Calculated properties

PBEsol + Boltzmann transport run on fcc Rh(111) roughened by a two-layer-high mound of about one monolayer of its own atoms, slab supercell with a 100 Å² surface area per side (remark: the same calculation in r2SCAN missed its lab check) finished: degree of diffuse electron scattering, 1 - p (0 when purely specular) = 0.939, Δρ·d per surface, thick-film limit = 4.90 μΩ cm nm